{"formula": "α-cristobalite SiO2(101) with single silanols (one OH per surface Si) at 4.9 per nm²", "case": "reaction O-SiMe3* + Si2Cl6 → O-Si(SiCl3)Cl2* + SiMe3Cl (inhibitor's displacement; following O-H* + SiMe3(NMe2) → O-SiMe3* + HNMe2; the grafted Si is bonded to one O of the surface; SiCl3 = trichlorosilyl), 1.63 nm² supercell", "xc": "RPBE//r2SCAN+rVV10", "remark": "not checked against measurements", "activation energy with respect to the adsorbed reactant [eV]": 3.64, "energy of the transition state above the separated reactants [eV]": 4.15, "ΔE‡_rev (adsorbed products) [eV]": 3.89, "overall reaction barrier, maximum energy rise from any state to a subsequent state, including product desorption [eV]": 4.15}